Simulation summary

1. tetragonal Rh4 Ti1 Zn3 (space group I4/mmm, #139): r²SCAN C_abs/V of a small sphere in water (400–700 nm) 11 μm²/μm³, C_abs/V of a small sphere in water (700–1350 nm) 4.8 μm²/μm³